We ran HSE06 with spin-orbit coupling where it matters, over all directions on Mg3Ga2Se6 in C2 (carriers: electrons) and found that its mean electron effective mass is 0.21 electron masses.
When Pb5Te4Se in I4/mmm is calculated with HSE06 with spin-orbit coupling where it matters, over all directions, the mean electron effective mass is 0.05 electron masses.
We ran r2SCAN, without spin-orbit coupling, over all directions on ordered ZnSe0.25S0.75 in R3m and found that its mean electron effective mass is 0.19 electron masses.
When GaSiO3 in I4_1/a (carriers: electrons) is calculated with HSE06 with spin-orbit coupling where it matters, over all directions, the mean electron effective mass is 2.10 electron masses.
When ordered GeTe0.75Se0.25 in P2/c is calculated with HSE06 with spin-orbit coupling where it matters, over all directions, the mean electron effective mass is 0.13 electron masses.
We ran HSE06 with spin-orbit coupling where it matters, over all directions on orthorhombic Ba2SiO4 in Pnma and found that its mean electron effective mass is 0.73 electron masses.
When SrGeSe2 in Pnma (carriers: electrons) is calculated with HSE06 with spin-orbit coupling where it matters, over all directions, the mean electron effective mass is 0.44 electron masses.
When MgGa2GeO6 in P21/c (carriers: electrons) is calculated with HSE06 with spin-orbit coupling where it matters, over all directions, the mean electron effective mass is 0.33 electron masses.
We ran HSE06 with spin-orbit coupling where it matters, over all directions on CdGa2O4 in Pnma and found that its mean electron effective mass is 0.23 electron masses.
We ran HSE06 with spin-orbit coupling where it matters, over all directions on ordered Mg0.5Hg0.5Se in Pmn2_1 and found that its mean electron effective mass is 0.14 electron masses.
When In2GeSe in I-42d is calculated with HSE06 with spin-orbit coupling where it matters, over all directions, the mean electron effective mass is 0.04 electron masses.
We ran HSE06 with spin-orbit coupling where it matters, over all directions on SrGa2As2O7 in Pnma (carriers: electrons) and found that its mean electron effective mass is 1.32 electron masses.
When Be2Pb2AsP3 in C2 is calculated with HSE06 with spin-orbit coupling where it matters, over all directions, the mean electron effective mass is 0.29 electron masses.
We ran HSE06 with spin-orbit coupling where it matters, over all directions on Pb2O3 in P21/c and found that its mean electron effective mass is 1.25 electron masses.
We ran HSE06 with spin-orbit coupling where it matters, over all directions on ordered Ba3Sb0.5P1.5 in P2_1/m and found that its mean electron effective mass is 0.54 electron masses.
When CdZnGe2P4 in I-4 is calculated with HSE06 with spin-orbit coupling where it matters, over all directions, the mean electron effective mass is 0.26 electron masses.
When ordered Ga0.75Al0.25N in Pm is calculated with HSE06 with spin-orbit coupling where it matters, over all directions, the mean electron effective mass is 0.24 electron masses.
When Mg2ZnSe2S in Cmc21 is calculated with HSE06 with spin-orbit coupling where it matters, over all directions, the mean electron effective mass is 0.21 electron masses.
When GaGeSe in R-3m is calculated with HSE06 with spin-orbit coupling where it matters, over all directions, the mean electron effective mass is 0.12 electron masses.